First-principles data

HSE06+D3 gives Bi<sub>2</sub>Se<sub>2</sub>Te [No. 160] a lattice parameter a of 4.210 Å, a unit-cell edge length c of 30.01 Å, a theoretical density of 7.606 g/cm^3, a mean NN distance of 2.960 Å, a shortest Se–X distance (X in the first shell) of 2.861 Å and a distance from selenium to the furthest atom in its first coordination sphere of 3.093 Å. When Bi2Se2Te (skippenite, R-3m) is measured, the density is 7.94 g/cm³ (calculated from X-ray cell).
DFT (r2SCAN) predicts that TaNbSe<sub>5</sub> [No. 12] has a mean radius of the first coordination shell around the selenium site of 2.545 Å.
mBJ gives BaSiSb2O8 [C2/m] (on the lattice of BaSiP2O8) (remark: doubtful) a hole conductivity effective mass (directional harmonic mean) of 1.714 mₑ.
DFT (PBEsol) gives BaEuCu<sub>2</sub>Se<sub>2</sub>F<sub>2</sub> [No. 99] (+1% biaxial strain in the (001) plane) a lattice strain Δd/d<sub>0</sub> of the (001) planes of -1.239 %.
M08-HX gives CsYHgSe3 [Cmcm] (-0.75% uniaxial strain along [010]) a theoretical E<sub>g</sub> of 4.64 eV. Experimentally, unstrained CsYHgSe3 (orthorhombic, Cmcm) has a band gap of 2.54 eV (single crystal, (001) face, measured on (001) crystal face).
BLYP predicts that Bi<sub>2</sub>ScS<sub>4</sub>I [No. 12] (remark: doubtful) has a hole conductivity effective mass (directional harmonic mean) of 0.446 mₑ.
MGGAC predicts that LiGaSe2 [P4/nmm] (Pccm order with 0% unlike pairs) has a DOS within ~0.4 eV of E<sub>F</sub> of 0.641 states/eV per atom.
DFT (r2SCAN) predicts that ZnBe<sub>2</sub>S<sub>3</sub> [No. 9] has an onset energy of strong light absorption (abs. coeff. 10/μm) of 5.054 eV, an optical reflectivity at a wavelength of 589 nm of 16.95 %, an index of refraction at 589 nm of 2.400, a k (589 nm) of 0.000, an index of refraction at 193 nm of 3.804 and a k (193 nm) of 1.454.
hybrid DFT (HSE06) predicts that Sr<sub>2</sub>YBiO<sub>2</sub>Te<sub>3</sub> [No. 8] (-1.2% biaxial strain in the (001) plane) has a distance from yttrium to the furthest atom in its first coordination sphere of 2.030 Å and a lattice strain Δd/d<sub>0</sub> of the (001) planes of 0.612 %.
mTASK gives C<sub>8</sub>H<sub>6</sub>N<sub>2</sub>S<sub>6</sub> [No. 14] (at 1 GPa) an effective mass of electrons of 0.68 mₑ.
DFT (r2SCAN) gives BaSiP<sub>2</sub>O<sub>8</sub> [No. 12] (-2.4% biaxial strain in the (001) plane) an average in-plane stress (tensile positive) of -7.252 GPa.
DFT (r2SCAN) gives Sr<sub>2</sub>Cu<sub>3</sub>O<sub>5</sub> [No. 71] (-1.5% biaxial strain in the (001) plane) a distance from oxygen to the furthest atom in its first coordination sphere of 2.157 Å and a lattice strain Δd/d<sub>0</sub> of the (001) planes of 1.371 %.